According to B2GP-PLYP-D3(BJ)//ωB97X-D3(BJ), the gas-phase dissociation ScCl2(NHtBu) → ScCl2 + NHtBu (remark: not checked against measurements) has a bond dissociation energy at 0 K of 4.40 eV.

At the PBEsol ΔSCF on r2SCAN+rVV10 geometries level, a surface Mg atom (bonded to 5 O, and to Cl of the adsorbate; 0.1 Å above the adsorbate-free surface's top heavy atom; one of 2 alike) beside the adsorbed product of the step Si2Cl6 → SiCl3* + SiCl3* (SiCl3 = trichlorosilyl) on bare (100) face of MgO (coverage = 0.71/nm2) (remark: its lab check passed, but had no case like this; the product may have lower forms) shows a core-level Mg 2p3/2 binding-energy shift (relative to the substrate's own line) of 0.54 eV.

According to r²SCAN, an O vacancy with added H and F near the interface of amorphous HfO2 on amorphous SiO2 (0.3 Å into the amorphous HfO2 from interface 1) (remark: one site in one model; shallow levels aren't counted) has a stable charge with the Fermi level at the VBM of amorphous HfO2 of 2 e and a stable charge with the Fermi level at the CBM of amorphous HfO2 of -2 e.

At the PBEsol ΔSCF on r2SCAN+rVV10 geometries level, a C atom (bonded to 3 H and O) of intact adsorbed MeOH on OH-terminated α-Al₂O₃(11̄02) with terminal and bridging OH densities of 4.1 and 4.1 nm⁻², respectively (coverage = 0.82/nm2) shows a core-level C 1s binding energy (from the vacuum level of the adsorbate-free surface, calibrated to one measured line) of 291.80 eV.

According to DD-PBE0 on HSE06 geometries, the H–vacancy complex (Hᵢ–V_O) in zircon-type ZrSiO₄ (q = 0, S = 1/2, approximate Cs symmetry) (remark: this charge is never the stable one) has a net spin on all the H atoms of 0.14 electrons, a net spin on all the O atoms of 0.18 electrons, a net spin on all the Si atoms of 0.05 electrons and a net spin on all the Zr atoms of 0.63 electrons.

According to PBEsol on HSE06 geometries, Sn on Al's site in wurtzite AlN (space group P63mc) (charge 0, spin 1/2, about Cs symmetry, nucleus: N with 3 Al at 1.89 to 1.91 Å and 1 Sn at 2.10 Å, 2.1 Å from the atom with the most spin) (remark: this charge is never the stable one) has an isotropic ¹⁴N hyperfine coupling a of 17.8 MHz, an axial ¹⁴N hyperfine coupling b (A∥ = a + 2b) of 0.96 MHz, a quadrupole coupling eQVzz/h of ¹⁴N of 1.44 MHz and a net spin on the atom (in its Voronoi cell) of 0.022 electrons.

According to r2SCAN+rVV10, a surface Rh atom (bonded to 9 Rh, and to Cl of the adsorbate; 0.1 Å above the adsorbate-free surface's top heavy atom; one of 4 alike) beside intact adsorbed MoCl5 on Rh(111) (clean surface) (coverage = 1.01/nm2) (remark: includes a rearrangement of the slab) has a shortest bond length Rh-Rh of 2.64 Å, a longest bond length Rh-Rh of 2.72 Å and a bond length Rh-Cl (to the adsorbate) of 2.52 Å.

According to harmonic transition-state theory on rev-vdW-DF2, the reaction Ru(acac)3* → Ru(acac)2* + acac* on Ru(10-15) precovered with 4.1 CH3 per nm² (1.69 nm² cell, acac: acetylacetonate) (remark: this method missed its lab check on clean surfaces' barriers; any barrier to entering the layer is left out; may be too fast, as any rise to the separated fragments isn't counted) has a log10 of the reaction probability per collision from the gas (300 °C, if the layer doesn't block it) of 0.0.

At the r2SCAN+rVV10 level, the band of the symmetric C-H stretch of CH2 bonded to C and Ir (one mode per cell) at the reacting site after the step Pt(MeCp)Me3 → C9H15Pt* + H* (Pt(MeCp)Me3 dissociates at a C-H bond of the ring's methyl) on Ir(111) (clean) (computational cell 1.0 nm² in area) (remark: the product may have lower forms) shows a mean length of the stretching bonds of 1.090 Å and a Cartesian force constant between the bond's two atoms (along the bond) of 31.0 eV/Å².

According to r²SCAN, a Ga atom (bonded to 4 O; 3.24 Å from the defect) at interstitial H (charge +1; as a hydroxyl; nearest metals Ga at 2.4 Å, Ga at 2.4 Å, Ga at 2.7 Å, In at 3.1 Å and Ga at 3.1 Å) in amorphous phase of In-Ga-Zn-O with 1:4:1 cation stoichiometry (remark: such values missed their lab check; a learned potential made the glass) has a quadrupole coupling C_Q of ⁷¹Ga of -10.8 MHz and a field-gradient asymmetry η of 0.55.

At the r²SCAN level, carbon on the oxygen site with added hydrogen near the interface of a-Al₂O₃ on a-InGaZnO₄ (0.1 Å into the a-InGaZnO₄ from interface 2) (remark: one site in one model; the passivant doesn't stay bonded at the defect; its depth differs with its charge; not checked against measurements) shows a binding energy (positive if bound) relative to a free H atom (charge +1 before and after) of 3.50 eV.

At the ωB97X-D3(BJ) level, gaseous CrCp(CO)2(NO)⁻ (doublet, anion of: dicarbonyl(cyclopentadienyl)(nitrosyl)chromium) shows a shortest Cr-C distance (center to ligand) of 1.810 Å, a longest Cr-C distance (center to ligand) of 2.267 Å, a Cr-N distance of 1.806 Å, a C-Cr-C angle of 84 degrees, a C-Cr-Cp angle of 125 degrees and a C-Cr-N angle of 95 degrees.

According to rev-vdW-DF2, an ordered monolayer of the alkene C10H20 (Si-H* + R-CH=CH2 → Si-CH2CH2R*, R = octyl) on H-terminated Si(110) (one H per surface Si atom) (grafting density 4.79 molecules/nm², 2 per simulation cell) (remark: this kind of calculation missed its lab check; such tilts were far too large) has a mean tilt of the tails from the surface normal of 30.5 degrees.

According to DD-PBE0 on HSE06 geometries, the Mg–Ga complex (Mg_Si–Ga_Si) in 4H-silicon carbide (4H polytype, charge -1, spin 1, on the hexagonal site of Si and the quasi-cubic site of Si, about C1 symmetry, nucleus: Si with 4 C at 1.85 to 1.89 Å, 5.02 Å from the atom with the most spin) (remark: the ground state is unsure) has a net spin on the atom (in its Voronoi cell) of 0.003 electrons.

At the r²SCAN level, a Fe atom occupying a C lattice site (Fe_C) in zirconium carbide (space group Fm3̄m, cubic) shows a Bader charge of Fe of -0.75 e, a magnetic moment of Fe of 2.50 μB, a relaxation volume of 12.3 Å³ and a shortest Fe-Zr distance of 2.56 Å.

At the r²SCAN level, an O atom (bonded to 1 In and 2 Ga; 2.83 Å from the defect) at interstitial H (charge -1; as a hydroxyl; nearest metals Ga at 2.4 Å, Ga at 2.5 Å, In at 2.6 Å, Ga at 2.8 Å and In at 3.2 Å) in amorphous phase of In-Ga-Zn-O with 2:3:1 cation stoichiometry (remark: such values missed their lab check; a learned potential made the glass; the structure isn't a minimum in HSE06; metals trap two of the electrons, and in HSE06 such forms are almost never as stable as charge +1) shows a quadrupole coupling C_Q of ¹⁷O of 5.02 MHz and a field-gradient asymmetry η of 0.21.

At the LAK on r2SCAN geometries level, an O atom (bonded to 4 Zn; 3.19 Å from the defect) at interstitial H (charge +1; as a hydroxyl; nearest metals Zn at 2.3 Å, Zn at 2.4 Å, Zn at 2.8 Å, Zn at 2.8 Å and Zn at 2.8 Å) in a-InZnO (In:Zn = 1:5) (remark: such values missed their lab check; a learned potential made the glass) shows a quadrupole coupling C_Q of ¹⁷O of 2.06 MHz.

At the LAK on r2SCAN geometries level, an In atom (bonded to 5 O at 2.06 to 2.52 Å) in amorphous In-Ga-Zn oxide (In:Ga:Zn = 4:1:1) (defect-free, quenched sample 6) (remark: such values missed their lab check, which had only other elements; a learned potential made the glass) shows a quadrupole coupling C_Q of ¹¹⁵In of -202 MHz.

At the harmonic transition-state theory on r2SCAN+rVV10//rev-vdW-DF2 level, CH₃OH(a) → CH₂OH(a) + H(a) on the Mo(110) surface with a preadsorbed oxygen density of 10.7 atoms/nm² (slab area 1.12 × 10⁻¹⁴ cm² per cell) (remark: the same calculation in rev-vdW-DF2 missed its lab check on clean surfaces' barriers; the layer rearranges into a lower form than its reference; the layer has a lower arrangement that the search missed) shows a log10 of the backward rate constant in s⁻¹ (300 °C, per site at unit coverages) of 3.6.

According to optB86b-vdW on r2SCAN geometries, dissolved Co in palladium silicide (space group P6̄2m, hexagonal) (chemical potentials bounded by the elemental phases or spontaneous vacancy formation, competing compounds not considered) (remark: not checked against measurements; this route is in doubt) has an equilibrium activation energy of diffusion as an interstitial, from its most stable site (Pd-rich) of 2.23 eV and an equilibrium activation energy of diffusion as an interstitial, from its most stable site (Si-rich) of 3.17 eV.

According to HSE06, V_Si near the pseudomorphic Ge/Si(001) interface (2.1 Å deep on the Si side of interface 1, 4 Si bonds at the site) (remark: one site in one model; shallow levels aren't counted; the defect moves or rebonds away from this site; a nearby site is lower) has a stable charge with the Fermi level at the VBM of Ge of -1 e and a stable charge with the Fermi level at the CBM of Ge of -2 e.

According to transition-state theory on r2SCAN+rVV10 with RPBE's prefactor, one Ru atom adsorbed on the Ni(111) slab with an applied equibiaxial tensile strain of 1.5% (remark: not checked against measurements; only a scale, as the barrier is under 3 kT) has a rate per path of hopping in the easiest direction (250 °C) of 2.4e+11 s⁻¹ and a rate per path of hopping in the easiest direction (400 °C) of 4e+11 s⁻¹.

According to r²SCAN, a Bi atom occupying a Ti lattice site (Bi_Ti) in rhombohedral barium titanate (space group R3m, rhombohedral) has a Bader charge of the Bi atom (defect charge +1) of 2.64 e and a Bader charge of the Bi atom (defect charge -1) of 1.98 e.

According to r2SCAN with semicore states, an In atom (bonded to 5 O at 2.05 to 2.46 Å) in a-InGaO (In:Ga = 3:1) (defect-free, melt-quenched sample 6) (remark: such values missed their lab check, which had only other elements; a learned potential made the glass; the sign means little, as η is near 1) has a quadrupole coupling C_Q of ¹¹⁵In of -98 MHz.

According to transition-state theory on r2SCAN+rVV10, one H2O molecule in amorphous TiSi2O6 (at one cell's bottleneck, in a ring of 4 Ti, 5 Si and 9 O atoms, centred 1.92 Å from the nearest atom of the undisturbed glass, closest contact H to O 2.21 Å) (remark: not checked against measurements; a learned potential made the glass; may hold only below about 10^-4 Pa; a lower path may be missing; uncertain by an order of magnitude or more; a real film may be far more permeable) has a log10 of the permeability in mol/(m s Pa) (that cell's, dilute gas, 25 °C) of -15.4.

At the LC-ωPBE-D3(BJ)/SMD//B3LYP-D4 level, the aqueous reaction H2O + Cd(OH)(SH)(H2O)2 → H2S + Cd(OH)2(H2O)2 (undissociated molecules at 1 mol/L in pure water, no explicit solvent) (remark: checked against only a few measurements) shows a Gibbs energy of reaction at 25 °C of 67.4 kJ/mol.

According to rev-vdW-DF2, Co(EtCp)2 adsorbed on Si-terminated CoSi2(111) precovered with 16.1 Si per nm² (1.49 nm² cell) (remark: this method missed its lab check on clean surfaces) has an adsorption energy (negative if bound) of -1.75 eV.

At the r2SCAN+rVV10 on r2SCAN geometries level, an extra Fe atom in organosilicate glass (SiCOH) with two methyl groups to three Si (charge 0, mean over cells' lowest sites) (remark: not checked against measurements; the glass is a bond-switching model) shows a solution energy (against bulk Fe) of 3.39 eV and a solution energy (against a free Fe atom) of -1.49 eV.

According to r2SCAN on HSE06 geometries, the Ta–N complex (Ta_Zr–N_O) in monoclinic zirconia (space group P2₁/c, monoclinic) (charge -1, spin 1/2, on the O site with 4 Zr at a mean 2.21 Å, about C1 symmetry, nucleus: N with 1 Ta at 2.11 Å and 3 Zr at 2.12 to 2.19 Å, part of the defect, 2.11 Å from the atom with the most spin) (remark: in a test radical the isotropic part was over 25% off the all-electron value) has an isotropic ¹⁴N hyperfine coupling a of -2.64 MHz and an axial ¹⁴N hyperfine coupling b (A∥ = a + 2b) of 1.14 MHz.

According to transition-state theory on RPBE//r2SCAN+rVV10, the ligand transfer F* + AlH(CH3)2 → H* + AlF(CH3)2, which hands H to a top Si atom (originally bonded to 3 O and 1 F) on α-cristobalite SiO₂(101) at a surface fluorine density of 4.9 nm⁻² (periodic surface cell, 1.63 nm² in area) (remark: r2SCAN+rVV10 missed its lab check on barriers; a higher saddle may lie on the way) has a log10 of the rate of crossing the barrier in s⁻¹ (from the gas at 1 Torr, per free site, 150 °C) of -2.4, a log10 of the rate of crossing the barrier in s⁻¹ (from the gas at 1 Torr, per free site, 250 °C) of -1.8 and a log10 of the rate of crossing the barrier in s⁻¹ (from the gas at 1 Torr, per free site, 350 °C) of -1.3.

At the rev-vdW-DF2 level, HMe-amd adsorbed on Al-terminated Ni2Al3(10-11) (HMe-amd: N,N'-dimethylacetamidine) shows a zero-point energy change on adsorption of 0.06 eV, a net Bader charge on the adsorbate of -1.67 e, a work function change on adsorption (one adsorbate per 1.21 nm²) of -0.70 eV and a highest harmonic wavenumber of the adsorbate of 3276 cm-1.

According to HSE06, a Tc atom occupying a Ge lattice site (Tc_Ge) in rutile germanium dioxide (charge +2, spin 1/2, about D2h symmetry, nucleus: O with 3 Ge at 1.87 to 1.92 Å, 4.4 Å from the atom with the most spin, mean of 8 alike) has an isotropic ¹⁷O hyperfine coupling a of -0.51 MHz, an axial ¹⁷O hyperfine coupling b (A∥ = a + 2b) of -0.45 MHz, a quadrupole coupling eQVzz/h of ¹⁷O of 7.92 MHz, a field-gradient asymmetry η of 0.06, a net spin on the atom (in its Voronoi cell) of 0.002 electrons and a net p spin on the atom (in its PAW sphere) of 0.001 electrons.